DFT results

TiPo [P63/mmc], Mn_Ti center, on 1 of 18 sublattice sites / LDA / average DOS within approximately ±0.4 eV of the Fermi level 1.045 states/eV per atom / spin polarisation near the Fermi level -4.70 % / net spin magnetic moment per cell 2.753 μ_B / maximum local spin moment 3.939 μ_B
Cs2Se, slab cut parallel to the (010) plane, thickness t ≈ 10 Å / HSEsol / calculated energy gap 2.3 eV
GaIn2Te3(100) surface [I4/mmm], 8.6 Å thick / PBEsol / surface energy 0.3 J/m²
Cu2MgSiS2Se2 [Fmm2] / PBEsol+D3(BJ) / hole eff. mass (directional harmonic avg.) 0.474 m₀